Within RPBE on r2SCAN geometries, a Li substitutional on Nb (Li(Nb)) in NNb (space group P-6m2, no. 187) (chemical-potential range limited by precipitation of the pure elements or by vacancies forming spontaneously, without other compounds as competing phases) (remark: not checked against measurements) is found to have a defect formation energy of dissolved Li, Nb-rich chemical potentials, bulk Li reference of 1.98 eV and a defect formation energy of dissolved Li, N-rich chemical potentials, bulk Li reference of 0.07 eV.
Mg on C's site next to N on C's site in C (space group Fd-3m) (charge -1, C3v symmetry) was studied in RPBE at r2SCAN's lattice, where its average distance between the defect N atom and 3 neighboring C atoms equals 1.482 Å.